DFT results

## In1 Sc1 Y1 Zn1 [F-43m], neutral Y on the Zn site ($\mathrm{Y_{Zn}}$), supercell of 32 atoms
PBEsol results
density of states within about 0.4 eV of the Fermi energy: 0.883 states/eV per atom

## Ag2 Al1 Cd1 Te4 [C2]
PBEsol results
density of states within about 0.4 eV of the Fermi energy: 0.496 states/eV per atom

## In2 Sc1 Zr9 [P4/mmm], Mg-on-In substitution ($\mathrm{Mg_{In}}$), 1/8 substitution
PBEsol results
density of states within about 0.4 eV of the Fermi energy: 1.086 states/eV per atom

## Hf2 Mg3 N6 Ta1 [C2/m], neutral O in an interstitial position ($\mathrm{O_{i}}$), supercell of 36 atoms
r²SCAN+rVV10 results
density of states within about 0.4 eV of the Fermi energy: 0.086 states/eV per atom